{"formula": "Al2B2AsP2Sb", "sg": "P1, no. 1", "xc": "SevenNet-0 (machine-learned potential)", "energy of mixing from Al2B2As3Sb and Al2B2P3Sb in the Cm structure [meV/atom]": -2.014}